Calculated properties

Compound & Space group & Case & Functional & Remark & Result \\
\hline
non-crystalline In–Ga–Zn oxide with [In]:[Ga]:[Zn] = 1:4:1 & - & O atom (bonded to 1 In, 1 Ga and 1 Zn; 3.89 Å from the defect) at an O vacancy (charge +2; the missing O was bonded to 1 In and 2 Ga; nearest metals Ga at 2.1 Å, In at 2.1 Å, Ga at 2.6 Å, Ga at 3.0 Å and In at 3.5 Å) & r2SCAN & such values missed their lab check; a learned potential made the glass & ¹⁷O quadrupole coupling constant (C_Q) 4.91 MHz; asymmetry parameter of the nuclear quadrupole interaction 0.72 \\
N vacancy near the interface of SiO2 on Si3N4 (model 2) & - & 3-coordinated site (all Si) in amorphous Si$_{3}$N$_{4}$, 4.9 Å away from interface 2 & r2SCAN & one site in one model; a metastable level in HSE06; not converged with the cell's size; the same calculation in HSE06 missed its lab check & +1/0 trap level above the valence band edge of amorphous Si$_{3}$N$_{4}$ 1.90 eV; 0/-1 trap level above the valence band edge of amorphous Si$_{3}$N$_{4}$ 1.53 eV \\
the reactant complex of the gas-phase protolysis Hf(CH3O)Cl3 + CH3OH → Hf(CH3O)2Cl2 + HCl & - & singlet & ωB97X-D3(BJ) & - & H–Cl distance (bond formed in the reaction) 2.64 Å; Mayer bond order (MBO) of the H–Cl bond created during the reaction 0.02 \\
second transition state in the aqueous cleavage of the Si-C bond of SiF3-CH2F (a cluster model of a low-k film, as made or after a plasma) by OH⁻ & - & 3 further explicit waters, etchant at 1 mol/L, associative path; at this point: Si-O forms, Si-C breaks and H transfer & B3LYP-D4/C-PCM & - & internuclear distance of the scissile Si–C bond to the leaving group 2.351 Å; imaginary frequency magnitude 1433 cm-1; silicon–oxygen separation along the forming bond 1.853 Å; bond angle between the attacking and departing groups 75 deg \\
Mo & Im-3m & V on Mo's site at the ⟨100⟩ edge dislocation, Burgers vector ⟨100⟩, line along ⟨011⟩, glide plane (011), one defect per 8.9 Å of line & PBEsol & - & d$_{NN}$(V) in the bulk 2.69 Å; Löwdin charge of V in the bulk 0.31 e \\
non-crystalline In–Ga–Zn oxide with [In]:[Ga]:[Zn] = 1:1:2 & - & O atom (neighbours Zn at 1.86 Å (which has 3 O), Ga at 1.87 Å (4 O), Ga at 1.89 Å (4 O); 3.33 Å from the defect) at an O vacancy (charge +2; the missing O was bonded to 2 In and 1 Ga; nearest metals In at 2.3 Å, In at 2.3 Å, Ga at 3.2 Å, Ga at 3.3 Å and Ga at 3.3 Å) & r2SCAN ΔSCF & not checked against measurements; a learned potential made the glass; includes a lasting rearrangement of the glass; without the cell's charged background, about 0.2 eV higher per unit of positive charge & core-electron binding energy shift ΔCEBE of O 1s from the O mean in the defect-free film 0.97 eV \\
Rh(111) (clean surface) & - & ordered monolayer of the carboxylic acid C13H23F3O2 (R-COOH → RCOO* + ½ H2, R = 12,12,12-trifluorododecyl), 3.22 molecules per square nanometre, with 1 in the computational cell & rev-vdW-DF2 & this kind of calculation missed its lab check & height of the monolayer's topmost atom above that of the uncoated surface, excluding hydrogen atoms 13.2 Å \\
2H-MoS$_{2}$ (P63/mmc) substitutionally doped with rhenium to 7.7×10²⁰ cm⁻³ (4.17% of the molybdenum sites) & - & layered bulk crystal, periodic neutral dopants, pristine r2SCAN+rVV10 cell, no SOC & r2SCAN on r2SCAN+rVV10 geometries & the same calculation in HSE06 missed its lab check & theoretical ΔE$_{g}$ (undoped host, same electron density, jellium background) -0.004 eV \\
bilayer of BiTeI (Te-Bi-I from the bottom) with its upper layer shifted 5/12 of the cell's long diagonal from AbC CbA stacking & - & sites lettered from the bottom, anions in capitals, AbC AcB is at 1/3 & r2SCAN+rVV10 & not checked against measurements & energy difference relative to the AbC AcB stacking configuration 10.65 meV per unit cell; interlayer separation measured between the facing planes of atoms 3.410 Å; electrostatic potential of the top vacuum region relative to the bottom one -788.9 mV \\
single adsorbed tantalum atom on (111)-oriented nickel strained 1.5% in biaxial tension & - & - & RPBE & not checked against measurements & adatom migration barrier for hopping in the most favorable direction 0.121 eV \\
(0001)-oriented wurtzite-phase ZnO, surface-hydroxylated to 5.6 bridging OH groups/nm² & - & C atom (in CH3In; bonded to 3 H and In) of the adsorbed product of the step O-H* + O-InMe2* → (O)2InMe* + CH4 (earlier: InMe3 binds at O-H and loses Me as CH4), surface coverage 0.92 nm⁻² & r2SCAN ΔSCF on r2SCAN+rVV10 geometries & not checked against measurements; the slab has an unscreened polarization field; the product may have lower forms & C 1s BE shift relative to C coordinated to 3 H and one In in trimethylindium (TMI) vapor -1.67 eV; initial-state part of the C 1s shift relative to C bonded to 3 H and In in gaseous InMe3 -0.52 eV; ΔE$_{FS}$(C 1s) relative to C bonded to 3 H and In in gaseous InMe3 -1.15 eV \\
a free-standing (-111) film of 6 cation layers cut from monoclinic (P21/c) Hf0.5Zr0.5O2 & - & Hf and Zr in alternate planes, bare, doped with 1 Zn for Hf and 1 O vacancy per 44 Å² cell, dopants in the outermost cation layer & PBEsol on r2SCAN+rVV10 geometries & the same calculation in r2SCAN+rVV10 missed its lab check & segregation energy relative to the film midplane, with E$_{seg}$ < 0 meaning segregation is favourable -1.736 eV per Zn \\
m-HfO$_{2}$(001) on a-SiO$_{2}$ & - & O atom (bonded to 1 Si at 1.57 Å and 1 Hf at 1.96 Å with an angle of 158°; 4.3 Å from the defect's centre; 0.8 Å into the amorphous SiO2 from the interface) at interstitial H (charge -1; 0.5 Å into the amorphous SiO2 from the interface) in a stack & HSE06 ΔSCF & atoms' shifts narrowly missed their lab check; one small model of the interface & E$_{B}$(O 1s, with defect) − E$_{B}$(O 1s, same atom without defect) -0.26 eV \\
NbOClI monolayer, NbOI$_{2}$ structure type, alternately Cl- and I-bridged, dimerized across Cl & - & relaxed from a polar start & r2SCAN & the same calculation in r2SCAN+rVV10 missed its lab check & ferroelectric displacement of the metal cations along the M–O chain axis 0.127 Å \\
alpha-aluminium trifluoride & - & Se substitutional on F & r2SCAN with HSE06 band edges & an unsure finite-size correction; the host's gap may be too narrow; this method missed its lab check & transition level (3+/+) above E$_{v}$ 3.10 eV; transition level (3+/+) below E$_{c}$ 7.42 eV \\
TiN(100) (clean surface) & - & surface N atom (bonded to 5 Ti, and to C of the adsorbate; 0.3 Å below the adsorbate-free surface's top heavy atom) beside reacted CF (split into C (on N and Ti) and F (on Ti)), surface coverage 0.86 nm⁻² & r2SCAN on r2SCAN+rVV10 geometries & other products may be lower & ground-state Bader charge of N -1.81 e; final-state partial charge on N from Bader analysis, including the charge of the core hole -1.53 e \\
rhombohedral lanthanum aluminium oxide & R-3c & N substitutional on O, spin state with total moment 1 μB for defect charge +4 and 0 μB for defect charge +3 & HSE06 & it has rearranged away from the named sites; such barriers missed their lab check, and real ones can be far lower & classical electron capture barrier at charge +4 from the configuration coordinate diagram 2.05 eV; classical hole trapping barrier from configuration-coordinate potential energy curves, defect charge +3 before capture 0.15 eV \\
Ge (Fd-3m) with Mg on 0.781% of the Ge sites (3.4×10²⁰ cm⁻³) & - & periodic array of neutral dopants, at the undoped r2SCAN lattice, no spin-orbit coupling, conduction band edge taken at L & TASK on r2SCAN geometries & not checked against measurements & Γ-valley energy relative to the conduction band minimum in the undoped host -0.077 eV; Γ-valley energy relative to the conduction band edge (doped minus undoped) 0.003 eV; Δ-valley energy at 0.81 Γ–X relative to the CBM (undoped) 0.439 eV; doping-induced change in the Δ-valley energy (k = 0.81 ΓX) relative to the conduction band edge -0.008 eV \\
LiNbO3-type lithium metatantalate & - & Ni substitutional on Ta, chemical potentials referenced to the elemental phases & rev-vdW-DF2 with HSE06 band edges & not checked against measurements & E$_{form}$ (E$_{F}$ at midgap) 9.00 eV; energetically most favorable charge state, Fermi level halfway between VBM and CBM -2 e \\
Σ7 (21-30)[0001] symmetric tilt grain boundary in hcp Ru & - & laterally clamped tension normal to the boundary at 0 K, bicrystal with 54 sites, least width 4.3 Å, boundary spacing 12 Å, 450 eV energy cutoff, clean bicrystal length as gauge length, tension counted positive & PBEsol & not fully relaxed & normal component of stress at 14.25% extension 22.8 GPa; normal component of stress at 15% extension 22.2 GPa \\
zirconium(III) nitride & Fm-3m & Re substitutional on Zr & optB86b-vdW on r2SCAN geometries & not checked against measurements & defect formation energy of dissolved Re, chemical potentials fixed by bulk Re and bulk Zr 4.91 eV \\
individual Nb atom on the (211) surface of W & - & - & PBEsol & - & energy change on exchange with a surface atom 0.226 eV \\
In-Zn-O in the amorphous phase (In:Zn at. ratio 1:1) & - & In atom (neighbours O at 2.08, 2.08, 2.09 and 2.15 Å; nearest metal Zn at 3.27 Å; 1.75 Å from the defect) at an O vacancy (charge +2; the missing O was bonded to 4 In; nearest metals In at 1.7 Å, In at 2.5 Å, In at 2.7 Å, In at 2.7 Å and Zn at 3.5 Å) & HSE06 on r2SCAN geometries & such values missed their lab check, which had only other elements; a learned potential made the glass; the structure isn't a minimum in HSE06 & C_Q(¹¹⁵In) 219 MHz; asymmetry parameter of the nuclear quadrupole interaction 0.56 \\
the reaction HI* → H* + I* on Ir(111) precovered with 2.5 Me-amd per nm² & - & 1.61 nm² cell, Me-amd: N,N'-dimethylacetamidinate & harmonic transition-state theory on rev-vdW-DF2 & this method missed its lab check on clean surfaces' barriers; the saddle is mainly another motion than the bond's breaking & log10 of the forward rate constant in s⁻¹ at 200 °C 10.3; log10 of the forward rate constant in s⁻¹ at 300 °C 10.8; log10 of the forward rate constant in s⁻¹ at 400 °C 11.1; log10 of the reverse rate coefficient in s⁻¹ per surface site at 300 °C, for unit coverages of the reacting species -3.0 \\
the reactant complex of the gas-phase protolysis Hf(CH3O)2(OH)2 + H2O → Hf(CH3O)(OH)3 + CH3OH & - & singlet & r2SCAN-D4//ωB97X-D3(BJ) & not checked against measurements & enthalpy at 298 K with respect to the infinitely separated reactants -54.8 kJ/mol \\
a bilayer of WSSe (S-W-Se from the bottom) on WSSe (Se-W-S from the bottom) in AbA BcB stacking & - & at -2% biaxial strain, sites lettered from the bottom, anions in capitals & optB86b-vdW & not checked against measurements & VB edge position relative to E$_{vac}$ on the upper side -4.873 eV; conduction band minimum relative to the top vacuum level -3.658 eV \\
carborundum & P6$_{3}$mc & Cl dopant on the C sublattice at the Si core of the 30° Shockley partial on the basal plane, 4H polytype, Burgers vector 1/3⟨1-100⟩, line along ⟨11-20⟩, glide plane (0001), core structure: glide set, with its core atoms paired along the line, one defect per 12.3 Å of line & HSE06 on r2SCAN geometries & not checked against measurements & thermodynamically stable defect charge state at the core, midgap Fermi level 3 e; ground-state charge of the defect in bulk material away from the dislocation, E$_{F}$ at the middle of the band gap 3 e; Fermi level above the bulk VBM at which the defect at the core changes between charge states +3 and +1 1.76 eV; Fermi level above the bulk VBM at which the defect at the core changes between charge states +1 and 0 2.56 eV; Fermi level above the bulk VBM at which the defect at the core changes between charge states 0 and -1 2.86 eV; (+3/+2) transition level above the bulk valence band maximum for the defect in bulk material 1.85 eV \\
monoclinic ZrO$_{2}$(-111) hydroxylated to 4.5 bridged OH groups/nm² & - & C atom (bonded to 2 H and 2 C) of intact adsorbed EtCOOH, surface coverage 0.75 nm⁻² & r2SCAN on r2SCAN+rVV10 geometries & at best metastable, as a reacted form is lower; a bond of the surface opens & ground-state Bader charge of C 0.05 e; final-state partial charge on C from Bader analysis, including the charge of the core hole -1.07 e; adsorbate Bader electron gain in the core-hole state (overstates charge transfer) 0.11 \\
interstitial O near the interface of amorphous HfO2 on amorphous Al2O3 & - & 1.7 Å into the amorphous Al2O3 from interface 1, bonded to 2 Al + 1 Hf at charge +2, bonded to 3 Al at charge -2 & HISS & one site in one model; the defect moves or rebonds away from this site; its depth differs with its charge; the same calculation in HSE06 missed its lab check & U_eff (q = +1) 0.31 eV; U_eff (q = 0) 1.54 eV \\
splitting of I2* into 2 I* on NiSi(111) terminated by both Ni and Si, with O precoverage of 13.0 per nm² & - & A = 1.16 nm² & harmonic transition-state theory on r2SCAN+rVV10//rev-vdW-DF2 & the same calculation in rev-vdW-DF2 missed its lab check on clean surfaces' barriers; the layer has a lower arrangement that the search missed; the surface itself rearranges; counts from the reactant's rearranged layer; the top may be too high, as its layer is in a higher form than the reactant's; may include a further rebuilding of the surface; any barrier to entering the layer is left out; only an estimate, as no saddle converged & common logarithm of the reaction probability per surface collision from the gas phase at 300 °C, layer blocking not included 0.0 \\
diffusion of the pair of substitutional Mo and a vacancy on Al sites in bulk L12 Al3Sc & - & - & PBEsol & not checked against measurements & activation energy for migration 1.96 eV \\
wurtzite AlN & P63mc & Sc on Al's site next to interstitial N, charge 0, spin 1/2, about Cs symmetry, nucleus: Al with 5 N at 1.88 to 2.03 Å, 2.01 Å from the atom with the most spin & r2SCAN on HSE06 geometries & the isotropic part lacks core polarization & ²⁷Al isotropic hyperfine coupling constant -36.7 MHz; axial part b of the aluminum-27 hyperfine interaction (A∥ = A$_{iso}$ + 2b) 1.33 MHz \\